Q: What does B3LYP-D4/C-PCM with no outer waters give for aqueous [Ce(C2H6O7P2)(H2O)7]²⁺ (tricapped trigonal prismatic, singlet, ligand bound by 2 phosphoryl O, protonated at alcohol O and phosphoryl O ×2; ligand, in any protonation state: 1-hydroxyethane-1,1-diphosphonate)?
A: The shortest bond length from Ce to the ligand's phosphoryl O is 2.211 Å, the longest bond length from Ce to the ligand's phosphoryl O is 2.240 Å, the minimum Ce–O(H2O) bond distance is 2.495 Å and the maximum Ce–O distance to coordinated water is 2.556 Å.